DFT results

crystal	theory	remark	E_f(q = 0), N2 gas and solid Te references [eV]
N on Te's site beside a vacancy of Te in the same plane in free-standing monolayer 2H-MoTe2	hybrid DFT (HSE06)	not checked against measurements	3.75